compound	symmetry	theory	elastic stiffness constant C11 [GPa]	elastic stiffness constant C12 [GPa]	elastic stiffness constant C13 [GPa]	elastic stiffness constant C33 [GPa]	elastic stiffness constant C44 [GPa]
rhombohedral Pt3Zn3Sn2	R3m, rhombohedral	PET-OMAD-S (machine-learned potential)	73.89	151.3	65.16	68.80	-10.38